Simulation summary

WC gives the Ba2BiI(11-20) surface (R-3m, rhombohedral) (12.6 Å film) (remark: doubtful: it includes the strain energy of another functional's geometry) a specific surface energy of 0.5 J m-2. hybrid DFT (HSE06) predicts that the (11-20) surface of Ta2WMoP4 (P-6m2) (8.1 Å film) (remark: doubtful: it includes the strain energy of another functional's geometry) has a specific surface energy of 2.7 J m-2.